With r2SCAN+rVV10, we obtain for tetragonal Mn5AgAs2 (No. 129) a density of 7.06 g/cm³, an energy above competing phases of 40 meV/atom, a cohesive energy of 3.58 eV/atom and a states at Fermi level of 0.46 per eV per atom.

With r2SCAN, we obtain for orthorhombic LaYMo2N6 (No. 61) an energy of formation of -1.14 eV per atom.

With r2SCAN, we obtain for the monoclinic Cu6B12O25 (100) surface (No. 5) a surface energy of 1.73 J/m².

Calculations on Ca4AuSb3 (Cc) with r2SCAN yield an energy of formation of -1.08 eV per atom.